- a-InGaZnO₄ (cooling rate 270 K/ps), In atom (bonded to 6 O; 3.46 Å from the defect) at an O vacancy holding one H (charge -1; as H on metal; the missing O was bonded to 2 In and 1 Ga; nearest metals In at 1.8 Å, Ga at 2.1 Å, In at 2.4 Å, In at 3.5 Å and Ga at 3.5 Å): DFT (r2SCAN) (remark: not checked against measurements; a learned potential made the glass; it may ionize in a larger cell; metals trap two of the electrons, and in HSE06 such forms are almost never as stable as charge +1; without the cell's charged background, about 0.2 eV higher per unit of positive charge; with the core hole its sign may differ) initial-state In 1s binding energy relative to the average for indium in the defect-free film -0.40 eV, initial-state indium 1s core-electron binding energy minus that of the same atom without the defect -0.15 eV
- In₂O₃ in the amorphous phase, In atom (with a share of the trapped electrons; neighbours O at 2.12, 2.15, 2.28, 2.28 and 2.44 Å; nearest metal In at 3.09 Å; 2.09 Å from the defect) at an O vacancy (charge 0; the missing O was bonded to 3 In; nearest metals In at 1.7 Å, In at 2.1 Å, In at 2.3 Å, In at 3.3 Å and In at 4.0 Å): DFT (r2SCAN) (remark: not checked against measurements; a learned potential made the glass; the structure isn't a minimum in HSE06; it may ionize in a larger cell; with the core hole its sign may differ) initial-state In 1s binding energy relative to the average for indium in the defect-free film 0.46 eV, initial-state indium 1s core-electron binding energy minus that of the same atom without the defect 0.44 eV
- amorphous phase of In-Ga-Zn-O with 2:1:1 cation stoichiometry, In atom (bonded to 6 O; 3.92 Å from the defect) at an O vacancy (charge 0; the missing O was bonded to 2 Ga and 1 Zn; nearest metals Zn at 1.5 Å, Ga at 1.6 Å, Ga at 2.3 Å, Ga at 2.5 Å and Ga at 3.4 Å): DFT (r2SCAN) (remark: not checked against measurements; a learned potential made the glass; with the core hole its sign may differ) initial-state In 1s binding energy relative to the average for indium in the defect-free film 0.30 eV, initial-state indium 1s core-electron binding energy minus that of the same atom without the defect 0.05 eV